First-principles data

Q: What does PET-MAD-S 1.6 (machine-learned potential) give for PdAu (C2/m, #12) (remark: without LO-TO splitting)?
A: The highest zone-center phonon is 180 cm⁻¹.

Q: What does r2SCAN+rVV10 give for CrTaAs2 (P-3m1)?
A: The calculated band gap is 0.00 eV.

Q: What does r²SCAN give for Ba2Zn4Bi3P (C222, #21) (+1.5% isotropic strain within the (001) plane)?
A: The longest distance from P to its first shell of neighbours is 2.601 Å and the strain normal to the (001) plane is -0.963 %.

Task: estimate the HSE result for Au2Cu2TiS4 (I-42m, #121).
Answer: calculated band gap 1.90 eV

In experiments on unstrained BeS (F-43m), the band gap is 5.5 eV.
Task: estimate the DD-RSH-CAM result for B3 BeS (-1% isotropic strain within the (111) plane).
Answer: calculated band gap 4.54 eV

Task: estimate the GGA-PBEsol result for ε-TaN (P-62m, #189) (+1.6% isotropic strain within the (0001) plane).
Answer: lowest optical phonon at the zone centre (negative if imaginary) 145.1 cm⁻¹

Task: estimate the r²SCAN result for CdSnS2 (P4/mmm, #123) (at the lattice parameters of CdPbS2).
Answer: density of states within about 0.2 eV of the Fermi level 0.154 states/eV per atom and mean Fermi velocity 6.738 10⁵ m/s

Task: estimate the r²SCAN result for ScTaO4 (P2/c, #13) (at the lattice parameters of ScBiO4).
Answer: calculated band gap 4.15 eV

Q: What does PET-OMat-S (machine-learned potential) give for Mg2AuIn (Cmmm, #65)?
A: The bulk modulus is 61 GPa.

Task: estimate the r²SCAN result for Ga8As7Sb (P-4m2).
Answer: formation energy -0.41 eV per atom

Q: What does HSE give for Rb2Pt (Fm-3m, #225)?
A: The calculated smallest direct gap is 2.365 eV.

Task: estimate the r²SCAN result for Mg3CdO4 (Cmmm).
Answer: lattice constant a 6.186 Å, lattice constant b 8.718 Å, lattice constant c 3.068 Å, density 5.004 g/cm³, mean distance to the nearest neighbour 2.131 Å and shortest distance from Cd to its first shell of neighbours 2.270 Å

Task: estimate the r²SCAN result for MgY2O4 (Fd-3m, #227).
Answer: formation energy -3.44 eV per atom

Task: estimate the AM05 result for ordered MgSiP0.5Sb0.5As (C2, #5) (remark: doubtful).
Answer: mean electronic relative permittivity 10.77 and long-wavelength refractive index (mean over directions) 3.281

Task: estimate the rVV10 result for Zr2SnS2Se4 (P3m1) (remark: doubtful: the gap is so narrow that the bands may be inverted).
Answer: electron effective mass 0.48 electron masses

Q: What does r2SCAN+D3(BJ) give for ε-InSe (P-6m2, #187) (ε_[0001] = -2%, uniaxial)?
A: The volume is 29.1 Å³ per atom.